Crystal & Symmetry & Theory & Average QTAIM atomic volume of Sm [Å^3] & Average QTAIM atomic volume of Si [Å^3] & Average QTAIM atomic volume of O [Å^3] & Average QTAIM atomic volume of Te [Å^3] \\
\hline
Sm$_2$SiO$_4$Te & Pbcm, orthorhombic & r2SCAN & 15.9 & 2.8 & 13.4 & 35.6 \\